First-principles data

When Pd9Al2Sb (P4/mmm) is calculated with r2SCAN, the interband ε_2 at 3 eV is 13 and the interband ε_2 at 5 eV is 5.6. When BeIn2S4 (I-42m) is calculated with r2SCAN, the in-plane electron effective mass m*_ab is 0.22 m_e and the electron effective mass along [001] is 0.30 m_e. We ran r2SCAN+rVV10 on Ag2InGaSe4 (I-4) and found that its mean energy of the filled gallium 4s states measured from the valence band edge is -7.62 eV, its number of electrons in occupied 4p states per Ga atom is 1.7, its number of electrons in occupied 4p states per Se atom is 4.6 and its mean energy of the filled selenium 4p states measured from the valence band edge is -2.90 eV. We ran r2SCAN on SrPdAuAl2 (P4/nmm) and found that its magnitude of the Pd quadrupole coupling constant is 8.58 MHz and its highest nuclear quadrupole resonance frequency of palladium is 2.58 MHz. We ran r2SCAN on Mg3Cu4Al7 (C2/m) (remark: metallic, and in good metals electrons carry most of the heat) and found that its B/G is 2.05, its longitudinal sound velocity v_L is 6.20 km/s, its sound velocity v_T (shear mode) is 3.37 km/s, its v_m is 3.76 km/s, its T_D is 444 K and its minimum lattice thermal conductivity κ_min is 1.1 W/m-K. We ran r2SCAN on Ba4PdSi3 (Pmm2) and found that its bare intraband plasma frequency ħω_p is 2.09 eV, its minimum unscreened plasma energy over polarizations is 0.67 eV, its lowest-energy plasmon is 9.60 eV, its solar-weighted absorptance of an optically thick sample is 55 %, its visible light transmittance of a 10 nm film is 35 % and its hyperbolic window width is 0.28 eV. We ran r2SCAN on LiGaCl3 (Pnma) and found that its m_h* along a is 1.6 m_e, its c-axis hole effective mass is 6.9 m_e and its b-axis hole mass m_h,b is 14 m_e. We ran r2SCAN on NaLi3Zr2S6 (C2/m) and found that its calculated direct gap E_g^dir is 1.68 eV. When KPbScCl6 (P-31c) is calculated with r2SCAN+rVV10, the m* of holes parallel to the (001) plane is 9.4 m_e and the c-axis hole effective mass is 15 m_e. When C19H11BrN2O3 (P-1) is calculated with r2SCAN+rVV10, the ΔE_hull is 298 meV atom⁻¹, the cohesion energy is 5.42 eV atom⁻¹ and the crystal density is 1.65 g/cm³. When NiSb2F8·6H2O (P21/c) is calculated with r2SCAN+U+rVV10, the avg. Bader charge (Ni) is 1.41 e, the avg. Bader charge (Sb) is 2.24 e, the avg. Bader charge (O) is -1.24 e, the avg. Bader charge (H) is 0.65 e and the avg. Bader charge (F) is -0.77 e. We ran r2SCAN on Ba2Pd2Au15 (R-3m) and found that its ω_p is 4.48 eV, its rms band velocity at the Fermi level is 7.43 ×10⁵ m/s, its bulk resistivity × electron mean free path is 19.4 ×10⁻¹⁶ Ω m², its minimum plasma energy ħω_p is 4.13 eV, its maximum plasma frequency is 5.10 eV and its product of bulk resistivity and mean free path (ρ_0λ) along the optimal axis is 15.3 ×10⁻¹⁶ Ω m².